Simulation summary

sodium gadolinium chloride Na₃GdCl₆ (R-3) by PBE+U => magnetic moment per atom 0.70 μB/atom
erbium iron arsenide ErFe₄As₁₂ (Im-3) by DFT (PBE) => lattice parameter along the a axis 8.329 Å
ordered PbS₀.₅Te₀.₅ (P4/mmm) by PET-OMat-S (machine-learned potential) => ΔHf -0.41 eV/atom
HfZrN2 (P4/mmm), +3% biaxial strain in the (001) plane, other dimensions held by MS2 => electronic density of states near the Fermi level (within about 0.2 eV) 0.319 states/eV per atom, mean Fermi speed 10.04 10⁵ m/s, energy difference ΔE with respect to the unstrained lattice 41.37 meV atom⁻¹, mean biaxial stress (tension positive) 17.88 GPa
cadmium oxide CdO (Fm-3m) by vdW-DF-cx (remark: doubtful) => electronic density of states near the Fermi level (within about 0.2 eV) 0.042 states/eV per atom
hafnium tin oxide HfSnO₄ (I4₁/amd) by PBE+D3(BJ)-ATM => one-third of the trace of the high-frequency dielectric tensor 4.929, directionally averaged long-wavelength refractive index 2.220, birefringence (ne − no) 0.231
ZrTiO4 (I-4m2), +2% biaxial strain in the (001) plane by DFT (PBE) => lattice parameter along the a axis 3.998 Å, c lattice constant 10.01 Å, mass per unit volume 4.215 g/cc, average nearest-neighbor distance 2.006 Å, distance from zirconium to the closest atom in its first coordination shell 2.069 Å, d_max from Zr to its first coordination shell 2.161 Å; vs measured: unstrained ZrTiO4 (orthorhombic, Pbcn): density = 5.15 g/cm³ (theoretical density from unit cell)
HfNbN2 (P-6m2), -1% uniaxial strain along [11-20] by SevenNet-0 (machine-learned potential) => energy difference ΔE with respect to the unstrained lattice 0.729 meV atom⁻¹, uniaxial normal stress (compression negative) -2.038 GPa
lanthanum tantalum iron silicide LaTaFe₄Si₄ (C2/m) by DFT (PBE) => mass per unit volume 7.543 g/cc, average nearest-neighbor distance 2.366 Å, lattice parameter along the a axis 10.16 Å, b 3.913 Å, c lattice constant 7.831 Å, ∠(a, c) of the conventional cell 112.0 deg
barium zirconium titanium oxide Ba₃ZrTi₂O₉ (Amm2), (001) biaxial strain, ε = -1% by DFT-LDA (remark: doubtful: the result may have an error that comes from the set-up or the analysis) => mh* (harmonic average over directions) 1.250 m₀
Bi₂Se₂Te, nanosheet, strained -0.75% along both in-plane axes by PBEsol+D3(BJ) => electron affinity 4.54 eV
CuAu-I ordered InGaAs2 (P-4m2), +3% uniaxial strain along [110], other dimensions held by AM05 => lowest zone-centre optic mode frequency (negative when imaginary) 62.86 cm^-1
Sn3GeSi2N8 (Pm), +2% uniaxial strain along [001] by HSE06@PBE => calculated energy band gap 2.16 eV
yttrium gallium aluminum nitride YGa₂AlN₄ (Pm) by DFT (PBE) => mh* (harmonic average over directions) 1.797 m₀
intermetallic Fe₇Co (Cmmm) by PET-OMat-S (machine-learned potential) => G_VRH 81.99 GPa, Young's modulus (Voigt–Reuss–Hill average) 204.7 GPa, ν_VRH 0.248, longitudinal wave velocity of the polycrystalline aggregate 5.475 km/s, vt (polycrystal) 3.168 km/s, θD from the mean sound velocity 464.8 K
CrTeO₆ (Pmn2₁) by DFT (PBE) => calculated energy band gap 0.00 eV